First-principles data

We ran HSE06 on r2SCAN geometries on an O atom (bonded to 4 In; 3.73 Å from the defect) at an O vacancy holding one H (charge -1; as H on metal; the missing O was bonded to 1 In, 1 Ga and 2 Zn; nearest metals Zn at 1.6 Å, Ga at 1.7 Å, Zn at 2.0 Å, In at 2.6 Å and Zn at 3.2 Å) in a-In–Ga–Zn–O with cation ratio In:Ga:Zn = 4:2:3 (remark: such values missed their lab check; a learned potential made the glass; it may ionize in a larger cell; metals trap two of the electrons, and in HSE06 such forms are almost never as stable as charge +1) and found that its C_Q (e²qQ/h) of ¹⁷O is 2.36 MHz.
When a Ga atom (bonded to 5 O at 1.84 to 2.15 Å) in a-In–Ga–Zn–O with cation ratio In:Ga:Zn = 2:3:1 (defect-free, quenched sample 5) is calculated with r2SCAN meta-GGA (remark: such values missed their lab check; a learned potential made the glass), the ⁷¹Ga C_Q is -21.9 MHz and the electric field gradient asymmetry parameter is 0.43.